{"formula": "clean W(110)", "case": "reaction C11H26NSi* + H2O → C11H27NOSi + H* at a full inhibitor layer of (dimethylamino)dimethyl(octyl)silane (bound by SiMe2(nOct)(NMe2) → SiC11H26N* + CH3*; 1.3 per nm²), lateral cell area: 1.48 nm²", "xc": "r2SCAN+rVV10", "remark": "this method missed its lab check on layers' densities and losses; the reference surface relaxed to a lower form", "reaction energy to the adsorbed products, relative to the separated reactants [eV]": -1.05, "overall reaction energy, separated reactants to separated products [eV]": 1.11, "byproduct desorption energy, E_des [eV]": 2.16}
{"formula": "Co native oxide surface model: wurtzite CoO(0001), 5.7 OH/nm², all bridging", "case": "reaction O-H* + Mo(cht)(CO)3 → O-Mo(CO)3(cht·H)* (Mo(cht)(CO)3 = tricarbonyl(cycloheptatriene)molybdenum), lateral cell area: 1.40 nm²", "xc": "r2SCAN+rVV10", "remark": "not checked against measurements", "reaction energy to the adsorbed products, relative to the separated reactants [eV]": -0.56}